{"compound": "hydrogen-terminated silicon (100)-(2×1) with singly capped dimer atoms and 0.8 × 10¹⁴ cm⁻² of chlorine in place of hydrogen", "system": "recoil ejection of SiCl from the surface, single trajectory, recoil energy 9.692 eV, whole SiCl group kicked along the outward surface normal, 3 Si–Si bonds to the surface, group's Si atom 1.94 Å below the topmost atom, 1.18 nm² cell, 0 K", "method": "r2SCAN molecular dynamics", "force pulling the SiCl back (at 116.77 fs) [eV/Å]": 0.67, "force pulling the SiCl back (at 149.77 fs) [eV/Å]": 0.39}